Simulation summary

Crystal & System & Theory & Remark & Offset of the Se 3d binding energy, referenced to the amorphous Si3N4 VBM, from the vacuum-referenced value for H2Se vapor [eV] \\
\hline
SiO2/Si3N4 stack & added Se atom (bonded to 3 Si at 2.41 to 2.50 Å; 3.7 Å into the amorphous Si3N4 from the interface) at an N dangling bond (backed by two Si) with Se in place of the N (charge -2; 3.7 Å into the amorphous Si3N4 from the interface) in a stack & HSE06 ΔSCF & atoms' shifts narrowly missed their lab check; one small model of the interface; atoms move off their sites & -11.64 \\